Computed values

With optB88-vdW, we obtain for Cs2LiRhF6 [P-3m1] a shear modulus (VRH average) of 14.39 GPa, an E_Hill of 37.86 GPa, a C11 of 57.45 GPa, a C12 of 26.32 GPa and a C13 of 15.76 GPa.
Calculations on LiNaAlGaS4 [I-4] with PBE0 yield a shear modulus (VRH average) of 18.01 GPa, an E_Hill of 47.58 GPa, a C11 of 73.21 GPa, a C12 of 29.22 GPa, a C13 of 38.61 GPa and a C33 of 46.61 GPa.
With PET-MAD-S 1.6 (machine-learned potential), we obtain for HgBe2SSe2 [P3m1] a shear modulus (VRH average) of 34.39 GPa, an E_Hill of 87.33 GPa, a C11 of 97.75 GPa, a C12 of 35.10 GPa, a C13 of 38.43 GPa and a C33 of 166.1 GPa.
With SevenNet-l3i5 (machine-learned potential), we obtain for Mn6N [P-31m] a shear modulus (VRH average) of 71.17 GPa, an E_Hill of 176.2 GPa, a C11 of 206.1 GPa, a C12 of 54.43 GPa, a C13 of 50.00 GPa and a C33 of 299.8 GPa.
With SevenNet-0 (machine-learned potential), we obtain for VIr7 [Fm-3m] a shear modulus (VRH average) of 71.78 GPa, an E_Hill of 199.8 GPa, a C11 of 362.3 GPa, a C12 of 281.0 GPa, a C44 of 105.0 GPa and a Poisson's ratio ν_H in the Hill approximation of 0.392.
With PET-OMAD-S (machine-learned potential), we obtain for GeSi2 [I-4m2] a shear modulus (VRH average) of 47.46 GPa, an E_Hill of 119.0 GPa, a C11 of 150.9 GPa, a C12 of 32.96 GPa, a C13 of 57.85 GPa and a C33 of 125.6 GPa.
With DFT (PBEsol), we obtain for Ba4AsCl5 [Immm] a shear modulus (VRH average) of 12.67 GPa, an E_Hill of 32.91 GPa, a largest normal-mode wavenumber at the simulation cell's Brillouin-zone center of 184.8 cm-1, a Poisson's ratio ν_H in the Hill approximation of 0.299, a polycrystalline longitudinal elastic wave velocity v_l of 3.412 km s⁻¹ and a polycrystalline transverse sound velocity of 1.827 km s⁻¹.
With PET-OMAD-S (machine-learned potential), we obtain for CsRbS [P4_2/mmc] a shear modulus (VRH average) of 3.94 GPa, an E_Hill of 10.99 GPa, a C11 of 23.24 GPa, a C12 of 16.61 GPa, a C13 of 12.83 GPa and a C33 of 28.00 GPa.
Calculations on VWS3Se [P3m1] with HSE06+D3(BJ) yield a shear modulus (VRH average) of 49.10 GPa, an E_Hill of 119.2 GPa, a C11 of 235.4 GPa, a C12 of 61.01 GPa, a C13 of 12.51 GPa and a C33 of 82.27 GPa.
With SevenNet-0 (machine-learned potential), we obtain for Sc3Ni6Zn2In [Immm] a shear modulus (VRH average) of 12.35 GPa, an E_Hill of 35.83 GPa, a largest normal-mode wavenumber at the simulation cell's Brillouin-zone center of 209.9 cm-1, a Poisson's ratio ν_H in the Hill approximation of 0.450, a polycrystalline longitudinal elastic wave velocity v_l of 4.393 km s⁻¹ and a polycrystalline transverse sound velocity of 1.323 km s⁻¹.
With PBEsol+U, we obtain for InGaV2O8 [C2/m] a shear modulus (VRH average) of 49.57 GPa, an E_Hill of 126.0 GPa, a largest normal-mode wavenumber at the simulation cell's Brillouin-zone center of 934.7 cm-1, an energy of mixing ΔE_mix (reference states: InVO4 and GaVO4, both in space group Cmcm) of -0.754 meV per atom, a Poisson's ratio ν_H in the Hill approximation of 0.272 and a polycrystalline longitudinal elastic wave velocity v_l of 5.872 km s⁻¹.
With PET-OMat-S (machine-learned potential), we obtain for Rb2Ag2ThS4 [C2/m] a shear modulus (VRH average) of 15.52 GPa, an E_Hill of 40.26 GPa, a Poisson's ratio ν_H in the Hill approximation of 0.297, a polycrystalline longitudinal elastic wave velocity v_l of 3.250 km s⁻¹, a polycrystalline transverse sound velocity of 1.745 km s⁻¹ and a Debye temperature derived from elastic moduli of 193.3 K.
With DFT-LDA, we obtain for rock-salt SrSe [Fm-3m] a shear modulus (VRH average) of 31.44 GPa, an E_Hill of 78.01 GPa, a C11 of 120.0 GPa, a C12 of 15.16 GPa, a C44 of 22.05 GPa and a largest normal-mode wavenumber at the simulation cell's Brillouin-zone center of 157.2 cm-1.
With SevenNet-0+D3(BJ) (machine-learned potential), we obtain for BaO3 [Aea2] a shear modulus (VRH average) of 13.02 GPa, an E_Hill of 35.95 GPa, a Poisson's ratio ν_H in the Hill approximation of 0.381, a polycrystalline longitudinal elastic wave velocity v_l of 3.871 km s⁻¹, a polycrystalline transverse sound velocity of 1.698 km s⁻¹ and a Debye temperature derived from elastic moduli of 221.8 K.
With MACE-MPA-0 (machine-learned potential), we obtain for Cu2SbTe [P-6m2] a shear modulus (VRH average) of 14.87 GPa, an E_Hill of 41.54 GPa, a C11 of 91.29 GPa, a C12 of 65.12 GPa, a C13 of 53.16 GPa and a C33 of 84.61 GPa.
With SevenNet-l3i5 (machine-learned potential), we obtain for LaPd2GeSi [I4mm] a shear modulus (VRH average) of 30.95 GPa, an E_Hill of 85.07 GPa, a C11 of 159.8 GPa, a C12 of 73.78 GPa, a C13 of 100.9 GPa and a C33 of 145.0 GPa.
With PET-OMAD-S (machine-learned potential), we obtain for Ru4Al3Ge [Im-3m] a shear modulus (VRH average) of 104.5 GPa, an E_Hill of 269.1 GPa, a largest normal-mode wavenumber at the simulation cell's Brillouin-zone center of 351.5 cm-1, an energy of mixing ΔE_mix (reference states: RuAl and RuGe, both in space group Pm-3m) of -41.05 meV per atom, a Poisson's ratio ν_H in the Hill approximation of 0.287 and a polycrystalline longitudinal elastic wave velocity v_l of 6.302 km s⁻¹.
With SevenNet-0 (machine-learned potential), we obtain for CaTiB4 [P6/mmm] a shear modulus (VRH average) of 123.8 GPa, an E_Hill of 318.7 GPa, a C11 of 451.5 GPa, a C12 of 177.5 GPa, a C13 of 151.4 GPa and a C33 of 393.9 GPa.
Calculations on Ba2Au3Ga [Pmm2] with PET-MAD-S 1.6 (machine-learned potential) yield a shear modulus (VRH average) of 19.23 GPa, an E_Hill of 51.17 GPa, a Poisson's ratio ν_H in the Hill approximation of 0.330, a polycrystalline longitudinal elastic wave velocity v_l of 2.882 km s⁻¹, a polycrystalline transverse sound velocity of 1.451 km s⁻¹ and a Debye temperature derived from elastic moduli of 158.9 K.
With PET-OMAD-S (machine-learned potential), we obtain for Ti3Sn [Pm-3n] a shear modulus (VRH average) of 32.68 GPa, an E_Hill of 89.21 GPa, a C11 of 186.3 GPa, a C12 of 71.72 GPa, a C44 of 22.03 GPa and a Poisson's ratio ν_H in the Hill approximation of 0.365.
With PET-OMat-S+D3(BJ) (machine-learned potential), we obtain for KLi2P [R3m] a shear modulus (VRH average) of 14.13 GPa, an E_Hill of 35.56 GPa, a C11 of 85.33 GPa, a C12 of 7.07 GPa, a C13 of -1.12 GPa and a C33 of 50.02 GPa.
With PET-OMat-S (machine-learned potential), we obtain for CsInBr2 [C2/c] (remark: doubtful: it relaxed to a cell whose proportions differ from the given one's by over 8%) a shear modulus (VRH average) of 3.49 GPa, an E_Hill of 9.03 GPa, a Poisson's ratio ν_H in the Hill approximation of 0.294, a polycrystalline longitudinal elastic wave velocity v_l of 1.806 km s⁻¹, a polycrystalline transverse sound velocity of 0.975 km s⁻¹ and a Debye temperature derived from elastic moduli of 90.34 K.
With DFT (PBEsol), we obtain for Al2H5F [C2] a shear modulus (VRH average) of 42.83 GPa, an E_Hill of 89.96 GPa, a largest normal-mode wavenumber at the simulation cell's Brillouin-zone center of 1953 cm-1, an energy of mixing ΔE_mix (reference states: AlH3 and AlF3, both in space group R-3c) of 28.02 meV per atom, a Poisson's ratio ν_H in the Hill approximation of 0.050 and a polycrystalline longitudinal elastic wave velocity v_l of 6.994 km s⁻¹.
Calculations on Mg3TeS2 [Cmc21] with PET-OMat-S (machine-learned potential) yield a shear modulus (VRH average) of 16.43 GPa, an E_Hill of 44.12 GPa, a largest normal-mode wavenumber at the simulation cell's Brillouin-zone center of 327.8 cm-1, an energy of mixing ΔE_mix (reference states: MgTe and MgS, both in space group P63mc) of 17.72 meV per atom, a Poisson's ratio ν_H in the Hill approximation of 0.343 and a polycrystalline longitudinal elastic wave velocity v_l of 4.965 km s⁻¹.
With DFT (PBEsol), we obtain for Y2ScInN4 [P4/mmm] a shear modulus (VRH average) of 121.1 GPa, an E_Hill of 295.7 GPa, a C11 of 330.2 GPa, a C12 of 99.91 GPa, a C13 of 96.86 GPa and a C33 of 342.2 GPa.
With PET-MAD-S 1.6 (machine-learned potential), we obtain for MgAgGaSe3 [Cm] a shear modulus (VRH average) of 17.33 GPa, an E_Hill of 46.65 GPa, a Poisson's ratio ν_H in the Hill approximation of 0.346, a polycrystalline longitudinal elastic wave velocity v_l of 3.922 km s⁻¹, a polycrystalline transverse sound velocity of 1.905 km s⁻¹ and a Debye temperature derived from elastic moduli of 216.7 K.
With PET-OMat-S (machine-learned potential), we obtain for Ir2PtCuAl2 [C2] a shear modulus (VRH average) of 93.12 GPa, an E_Hill of 242.8 GPa, a Poisson's ratio ν_H in the Hill approximation of 0.304, a polycrystalline longitudinal elastic wave velocity v_l of 4.924 km s⁻¹, a polycrystalline transverse sound velocity of 2.615 km s⁻¹ and a Debye temperature derived from elastic moduli of 359.6 K.
With PET-OMAD-S+D3(BJ) (machine-learned potential), we obtain for Bi2Sb2S3Se3 [R3m] a shear modulus (VRH average) of 23.32 GPa, an E_Hill of 59.29 GPa, a C11 of 81.94 GPa, a C12 of 28.11 GPa, a C13 of 29.73 GPa and a C33 of 55.53 GPa.
With PET-OMat-S (machine-learned potential), we obtain for Y2PtGe [Amm2] a shear modulus (VRH average) of 40.84 GPa, an E_Hill of 106.6 GPa, a Poisson's ratio ν_H in the Hill approximation of 0.305, a polycrystalline longitudinal elastic wave velocity v_l of 4.234 km s⁻¹, a polycrystalline transverse sound velocity of 2.243 km s⁻¹ and a Debye temperature derived from elastic moduli of 263.3 K.
With PET-OMat-S (machine-learned potential), we obtain for CsCd2 [Imma] a shear modulus (VRH average) of 2.59 GPa, an E_Hill of 7.20 GPa, a Poisson's ratio ν_H in the Hill approximation of 0.390, a polycrystalline longitudinal elastic wave velocity v_l of 1.708 km s⁻¹, a polycrystalline transverse sound velocity of 0.725 km s⁻¹ and a Debye temperature derived from elastic moduli of 71.24 K.
With DFT-LDA, we obtain for BaSrCl4 [P4/nmm] (2 + 2 superlattice) a shear modulus (VRH average) of 14.39 GPa, an E_Hill of 38.84 GPa, a Poisson's ratio ν_H in the Hill approximation of 0.349, a polycrystalline longitudinal elastic wave velocity v_l of 4.171 km s⁻¹, a polycrystalline transverse sound velocity of 2.006 km s⁻¹ and a Debye temperature derived from elastic moduli of 220.1 K.
Calculations on Zr4InGeN2 [P-6m2] with PET-OMat-S (machine-learned potential) yield a shear modulus (VRH average) of 70.37 GPa, an E_Hill of 179.9 GPa, a C11 of 217.6 GPa, a C12 of 97.28 GPa, a C13 of 92.22 GPa and a C33 of 218.1 GPa.